DFT results

HISS run on monoclinic HfO2 (P21/c), Ru on Hf's site, net spin 2 μB at charge 0 and 1 μB at charge -1 finished: mass-weighted displacement ΔQ between the charge states (0/-1) = 1.47 amu^½ Å, largest displacement of an atom between the charge states (0/-1) = 0.11 Å
DD-r2SCAN run on α-quartz silica, point defect Cd_Si, spin-polarized, total moment 0 μB at charge state 0 and 1 μB at charge state -1 (remark: it has rearranged away from the named sites) finished: mass-weighted displacement ΔQ between the charge states (0/-1) = 16.42 amu^½ Å, largest displacement of an atom between the charge states (0/-1) = 1.72 Å
DD-r2SCAN run on β-silicon nitride (P6_3/m), point defect Pd_Si, spin-polarized, total moment 2 μB at charge state 0 and 3 μB at charge state -1 (remark: the spin is unsure) finished: mass-weighted displacement ΔQ between the charge states (0/-1) = 1.86 amu^½ Å, largest displacement of an atom between the charge states (0/-1) = 0.15 Å
HISS run on c-silicon, point defect Cu_Si, spin-polarized, total moment 1 μB at charge state 0 and 0 μB at charge state -1 (remark: the spin is unsure) finished: mass-weighted displacement ΔQ between the charge states (0/-1) = 2.97 amu^½ Å, largest displacement of an atom between the charge states (0/-1) = 0.21 Å